Computed values

Calculations on C4H5DyN2O7S (space group P2_1/c) with r2SCAN+rVV10 (remark: 4f levels left out) yield a calculated smallest direct band-gap energy E_g,dir of 3.96 eV.
Calculations on CoFe3Cr2(PO4)6 (space group R3) with r2SCAN+U shifted to the HSE06 gap yield a n_o(589 nm) of 1.93 and a refractive index at 589 nm for light polarized along c of 1.92.
Calculations on LiGdSe2 (space group R-3m) with r2SCAN yield a separation of the two highest valence bands in the VBM spin channel of 0.07 eV.
With r2SCAN+rVV10, we obtain for C6H8CdN6O6 (space group P2_1/c) an average Bader charge of Cd of 1.39 e, an average Bader charge of C of 1.31 e, an average Bader charge of O of -1.26 e, an average Bader charge of N of -0.96 e and an average Bader charge of H of 0.51 e.
With r2SCAN, we obtain for Lu4Zn5Ge6 (space group Cmc21) a perceptual lightness L* of 78, a CIE 1976 a* coordinate of -1, a colour coordinate b* of -1 and a C* (CIELAB color) of 2.
With r2SCAN, we obtain for CaSc2S3 (space group P-3m1) an interband contribution to ε_2 at 3 eV of 0.73 and an interband contribution to ε_2 at 5 eV of 6.3.
With r2SCAN+U, we obtain for Ba2V(BO3)2 (space group C2/m) a distance between the nearest boron and oxygen atoms of 1.38 Å, a distance between the nearest vanadium and oxygen atoms of 2.16 Å and a distance between the nearest barium and oxygen atoms of 2.73 Å.
With r2SCAN shifted to the HSE06 gap, we obtain for Na4(O2)F6 (space group P-1) a n(589 nm) at 55° from the b axis of 1.26, a n (λ = 589 nm, E at 15° to c) of 2.99 and a n(589 nm) at 28° from the a axis of 3.18.
Calculations on BaCu3In2 (space group Cmcm) with r2SCAN yield a free-carrier plasma frequency of 3.60 eV, an rms electron group velocity at E_F of 4.85 ×10⁵ m/s, a resistivity–mean free path product (ρλ) of 20.7 ×10⁻¹⁶ Ω m², a smallest intraband plasma frequency of 2.87 eV, a plasma frequency along the direction where it is highest of 4.28 eV and a ρλ product along the best axis of 15.2 ×10⁻¹⁶ Ω m².
Calculations on Fe3NiB2 (space group Fmm2) with r2SCAN yield a bulk modulus B_0 of 248 GPa.
With r2SCAN, we obtain for Y2RuIr (space group P4/mmm) a mean atoms-in-molecules (AIM) basin volume for Y of 13.9 Å³, a mean atoms-in-molecules (AIM) basin volume for Ru of 24.5 Å³ and a mean atoms-in-molecules (AIM) basin volume for Ir of 26.4 Å³.
Calculations on CdCl2-type cadmium(II) bromide (space group R-3m) with r2SCAN+rVV10 yield a bulk modulus divided by modulus of rigidity of 2.03, a longitudinal sound velocity of 2.61 km/s, a shear sound velocity of 1.42 km/s, a Debye sound velocity v_D of 1.59 km/s, a Debye characteristic temperature of 154 K and a minimum lattice thermal conductivity of 0.32 W/(m·K).
Calculations on CaMgIn (space group I4/mmm) with r2SCAN yield a magnitude of C_Q(Mg) of 4.30 MHz, a highest NQR transition frequency for Mg of 1.24 MHz, a principal component of the electric field gradient at the indium site of 5.86 ×10²¹ V/m², an In quadrupolar asymmetry parameter η_Q of 0.00, a magnitude of C_Q(In) of 109 MHz and a highest NQR transition frequency for In of 18.2 MHz.
With r2SCAN, we obtain for TiV5Ir2 (space group P-4m2) an average Bader charge of Ti of 1.21 e, an average Bader charge of V of 0.75 e and an average Bader charge of Ir of -2.48 e.
With r2SCAN, we obtain for PtSnS (space group P2_13) a bulk modulus divided by modulus of rigidity of 1.87, a longitudinal sound velocity of 4.65 km/s, a shear sound velocity of 2.60 km/s, a Debye sound velocity v_D of 2.89 km/s, a Debye characteristic temperature of 320 K and a minimum lattice thermal conductivity of 0.76 W/(m·K).
Calculations on CaBiF6 (space group R-3) with r2SCAN yield a stiffness matrix element C11 of 16.1 GPa, a stiffness matrix element C12 of -6.9 GPa, a stiffness matrix element C13 of 11.4 GPa, a stiffness matrix element C33 of 37.8 GPa, a stiffness matrix element C44 of 24.3 GPa and a stiffness matrix element C14 of -11.2 GPa.